Within r2SCAN meta-GGA, La2FeGa6 (Fm-3m) is found to have a total magnetic moment per atom of 0.28 μ_B/atom.
Within r²SCAN+rVV10, MgTaNb2S6 (P6322) (spin-unpolarized) is found to have a volumetric mass density of 5.22 g/cm^3, a cohesive energy of the solid of 5.64 eV atom⁻¹ and a DOS at the Fermi level of 0.32 per eV per atom.
Within PBEsol+DMFT at 600 K with a fixed double counting, Fe9Sn (Cmmm) (double counting: fixed, bands: pbesol, kelvin: 600) is found to have a minimum of the magnetic-ion character at the VBM and at the CBM (DMFT, 0 if gapless or if the gap is set by a wide band) of 0.00 % and an average long-lived magnetic moment of the Fe atoms from DMFT of 1.88 μ_B.
cubic perovskite BaMoO3 (Pm-3m) was studied in r2SCAN meta-GGA, where its largest hopping integral in the frontier d bands equals 0.384 eV, its spread in frontier d-orbital energies εd equals 0.00 eV, its W (frontier d-orbital bandwidth) equals 3.49 eV and its dimensionality of the strong-hopping network equals 3.
Within DD-RSH-CAM, MgCN2 (Cmcm) is found to have a calculated E_gap of 6.33 eV.
Within r²SCAN+DMFT at 600 K with a fixed double counting, CrFe3NiAl5 (P4mm) (double counting: fixed, bands: r2scan, kelvin: 600) is found to have a minimum of the magnetic-ion character at the VBM and at the CBM (DMFT, 0 if gapless or if the gap is set by a wide band) of 0.00 %.
ZnAl2TaS6 (P2/c) was studied in r²SCAN+rVV10, where its volumetric mass density equals 4.45 g/cm^3, its energy above the convex hull of competing phases equals 35 meV atom⁻¹, its cohesive energy of the solid equals 4.78 eV atom⁻¹ and its DOS at the Fermi level equals 0.06 per eV per atom.
CrTa17N9 (P1) was studied in r2SCAN meta-GGA, where its G-modulus equals 157 GPa and its Young's modulus of elasticity equals 398 GPa.
Within r2SCAN meta-GGA, the (11-20) ZnMnO2 surface (P3m1) is found to have a VBM depth below vacuum of 4.62 eV.
NaRuAlH6 (F-43m) was studied in r2SCAN meta-GGA (remark: the crystal is unstable), where its average H2 desorption energy for complete release equals -0.28 eV per molecule.
Within r2SCAN meta-GGA, Al12W5O33 (R-3c) is found to have an atomic volume of 9.2 Å^3/atom.
Pd21Ag7Si12 (P-1) (spin-unpolarized) was studied in r2SCAN meta-GGA, where its volumetric mass density equals 9.32 g/cm^3, its cohesive energy of the solid equals 4.57 eV atom⁻¹ and its DOS at the Fermi level equals 0.203 per eV per atom.
Zn3O2Se (P61) was studied in r²SCAN+rVV10, where its ΔEf equals -1.27 eV atom⁻¹.
Within r2SCAN meta-GGA, the (02-21) surface of FeRu (R-3m) is found to have a surface energy γ of 2.51 J m⁻².
Within r2SCAN meta-GGA, LaAl4Si3 (R-3m) is found to have a total magnetic moment per atom of 0.00 μ_B/atom.
Within r2SCAN meta-GGA, Cr4Si3 (C2/m) (remark: the magnetic order is undecided) is found to have a max. atomic moment of 2.74 μ_B, a saturation magnetization of 0.04 T, a magnitude of the spin polarization at the Fermi level of 4 % and an energy advantage of parallel spin alignment over the best alternative arrangement of -44 meV per magnetic atom.